First-principles data

With r2SCAN+rVV10, we obtain for a P-4m2 CdZnTe2(100) [zincblende (110)]/Cc copper germanium selenide (010) junction a work of separation of 0.35 J/m², a shortest distance across of 2.41 Å and an interface dipole of -0.48 eV.
Calculations on the rhodium(001)/gallium nitride (11−20) interface with r2SCAN+rVV10 (remark: this method failed its lab check) yield a work of separation of 2.60 J/m², a work of adhesion (at most twice the metal's surface energy) of 2.60 J/m² and a contact angle of 99 degrees.
Calculations on Pna21 CdP2(010) on P-4m2 HgCdTe2(100) [zincblende (110)] with r2SCAN+rVV10 yield a work of separation of 0.47 J/m², a shortest distance across of 2.43 Å and an interface dipole of -0.92 eV.
Calculations on a P-3m1 CaZn2As2(0001)/I-42d CuBSe2(110) junction with r2SCAN+rVV10 yield a work of separation of 0.41 J/m², a shortest distance across of 2.42 Å and an interface dipole of 0.15 eV.
With r2SCAN+rVV10, we obtain for bilayer CdSeO3(H2O) a work of separation of 0.242 J/m², a shear stiffness of 19.7 GPa/nm and a gap between the layers' outermost nuclei of 2.289 Å.
With r2SCAN+rVV10, we obtain for an Ibam V6Si5(110)/R-3m strontium orthovanadate (01-12) junction (remark: this method failed a lab check: work of separation) a work of separation of 0.99 J/m².
With r2SCAN+rVV10, we obtain for a Fd-3m ZrMo2(111)/Fd-3m ScNi2(111) junction a work of separation of 4.89 J/m², a shortest distance across of 2.45 Å and a contact potential of -0.14 eV.
With r2SCAN+rVV10, we obtain for a P4/nmm bismuth oxyiodide (001)/P63/mmc molybdenum diselenide (0001) junction a work of separation of 0.26 J/m², a shortest distance across of 3.83 Å and an interface dipole of -0.03 eV.